Calculated properties

formula, symmetry, system, lab value, functional, result
Mn3Fe, Immm, -, -, r²SCAN, density 7.28 g/cm³; energy above competing phases 47 meV/atom; cohesive energy 3.54 eV/atom; states at Fermi level 0.75 per eV per atom
trigonal selenium, No. 152, -, "density = 4.8 g/cm³ (hexagonal, 300 K), cohesive energy = 227.1 kJ/mol (atomisation enthalpy at 298 K)", r2SCAN+rVV10, density 4.86 g/cm³; energy above competing phases 0 meV/atom; cohesive energy 2.69 eV/atom
GaNaK₂As₂, No. 72, -, density = 3.25 g/cm³ (X-ray density), r²SCAN, density 3.25 g/cm³; energy above competing phases -47 meV/atom; cohesive energy 2.54 eV/atom
NiCuSe₂, No. 2, -, -, r²SCAN, density 6.47 g/cm³; energy above competing phases 33 meV/atom; cohesive energy 3.66 eV/atom; states at Fermi level 0.37 per eV per atom
SbP₃O₉, No. 9, -, -, r²SCAN, density 3.07 g/cm³; energy above competing phases 0 meV/atom; cohesive energy 5.04 eV/atom
L21 AlCrCo₂, -, -, -, r²SCAN, density 7.19 g/cm³; energy above competing phases 74 meV/atom; cohesive energy 4.33 eV/atom; states at Fermi level 0.53 per eV per atom
Al₂ZnSe₂S₂, No. 5, -, -, r²SCAN, density 3.59 g/cm³; energy above competing phases 9 meV/atom; cohesive energy 3.89 eV/atom
CuCaAs, No. 194, -, -, r2SCAN+rVV10, density 5.05 g/cm³; energy above competing phases -86 meV/atom; cohesive energy 4.08 eV/atom
HgMg₃Te₄, No. 215, -, -, r2SCAN+rVV10, density 4.83 g/cm³; energy above competing phases 10 meV/atom; cohesive energy 2.83 eV/atom
Rh₃Zr₂Hf, No. 71, -, -, r²SCAN, density 10.37 g/cm³; energy above competing phases -1 meV/atom; cohesive energy 6.59 eV/atom; states at Fermi level 0.40 per eV per atom
Ga₂GeTe, No. 122, -, -, r²SCAN, density 5.32 g/cm³; energy above competing phases -19 meV/atom; cohesive energy 3.20 eV/atom
epsilon-Ag3Sn, Pmmn, -, density = 9.93 g/cm³ (Cu3Ti type (oP8)), r²SCAN, density 9.76 g/cm³; energy above competing phases 19 meV/atom; cohesive energy 2.95 eV/atom; states at Fermi level 0.26 per eV per atom
Mn₃GeO₆, No. 146, -, -, r²SCAN, density 5.42 g/cm³; energy above competing phases 27 meV/atom; cohesive energy 5.04 eV/atom
cubic magnesium phosphide, -, -, "density = 2.06 g/cm³ (anti-Mn2O3 type, 298 K)", r²SCAN, density 2.07 g/cm³; energy above competing phases -212 meV/atom; cohesive energy 3.20 eV/atom
VAgAs₂S₆, No. 1, -, -, r2SCAN+rVV10, density 3.92 g/cm³; energy above competing phases 115 meV/atom; cohesive energy 3.59 eV/atom
potassium permanganate, No. 14, spin-restricted, "KMnO4 (Pnma): cohesive energy = 2203.8 kJ/mol (enthalpy of atomisation at 298 K); KMnO4 (orthorhombic, Pnma): density = 2.7 g/cm³ (298 K)", r2SCAN+rVV10, density 2.95 g/cm³; cohesive energy 4.22 eV/atom
Co₄Fe₃Ge₂, No. 164, -, -, r²SCAN, density 8.72 g/cm³; energy above competing phases 33 meV/atom; cohesive energy 4.68 eV/atom; states at Fermi level 0.53 per eV per atom
MgGeP2, I-42d, -, "MgGeP2 (sphalerite, F-43m): density = 2.92 g/cm³ (298 K, X-ray)", r²SCAN, density 2.99 g/cm³; energy above competing phases 4 meV/atom; cohesive energy 3.49 eV/atom
C15 CaNi2, Fd-3m, -, -, r²SCAN, density 5.83 g/cm³; energy above competing phases -4 meV/atom; cohesive energy 3.91 eV/atom; states at Fermi level 0.73 per eV per atom
lithium hydroxide, No. 129, -, "density = 1430 kg/m³, cohesive energy = 266.48 kcal/mol (single crystal, atomization enthalpy at 298.15 K)", r2SCAN+rVV10, density 1.56 g/cm³; cohesive energy 3.93 eV/atom
Hg₄MgTe₅, No. 119, -, -, r2SCAN+rVV10, density 7.06 g/cm³; energy above competing phases 7 meV/atom; cohesive energy 2.06 eV/atom
CrIn₂S₄, No. 74, -, "CrIn2S4 (spinel, Fd-3m): density = 4.58 g/cm³ (X-ray density)", r²SCAN, density 4.45 g/cm³; energy above competing phases 45 meV/atom; cohesive energy 3.68 eV/atom; states at Fermi level 0.08 per eV per atom
CuAu-I ordered GaInAs₂, -, -, -, r2SCAN+rVV10, density 5.50 g/cm³; energy above competing phases 23 meV/atom; cohesive energy 3.33 eV/atom
LaRuSn2, Cmcm, -, -, r²SCAN, density 8.40 g/cm³; energy above competing phases 18 meV/atom; cohesive energy 4.77 eV/atom; states at Fermi level 0.51 per eV per atom